DFT results

With PBEsol on HSE06 geometries, we obtain for substitutional rhenium on the gallium site (Re_{Ga}) in wurtzite GaN [P63mc] (charge +1, spin 1/2, about Cs symmetry, nucleus: Ga with 4 N at 1.93 to 1.98 Å, 3.28 Å from the atom with the most spin, mean of 2 alike) (remark: the isotropic part lacks core polarization) an isotropic ⁶⁹Ga hyperfine coupling a of 69.1 MHz and an axial ⁶⁹Ga hyperfine coupling b (A∥ = a + 2b) of 3.91 MHz. Calculations on La_Si near the interface of SiO2 with the polar (0001) and (000-1) faces of 4H-SiC (site bound to 4 C in 4H-SiC, 0.9 Å from interface 2, where its (000-1) carbon face meets SiO2) with DFT-HSE06 (remark: one site in one model; one charge is only metastable; includes a wider rearrangement of the stack; not converged with the cell's size; includes rebonding) yield a vertical level above valence band of 4H-SiC (charge -2 to -1) of 1.51 eV, a relaxation energy after the vertical transition (charge -2 to -1) of 2.06 eV and a mass-weighted displacement ΔQ between the charge states (-1/-2) of 18.8 amu^½ Å. Calculations on Cu interstitial at the (111) CTB in gallium phosphide (GaP) [F-43m] (rotation-type twin, total supercell charge +1) with r2SCAN (VASP) (remark: not checked against measurements; uncertain by about 0.005 eV from the potential step across the fault) yield a segregation energy (on the lowest site in the fault, negative if bound, from the side of the polar fault on which the guest's energy is lower) of -0.017 eV. Calculations on GaAlAs2:Si (P-4m2, [Si] = 6.8×10²⁰ cm⁻³, 6.25% of Ga sites) (long-range-ordered alloy, regularly spaced neutral dopants, constrained to the pristine r2SCAN cell, no SO coupling) with DFT-r2SCAN (remark: not checked against measurements; the band is ill-defined at some k-points; the sampled k-points may miss some valleys) yield a Fermi level above the conduction band edge of 0.439 eV.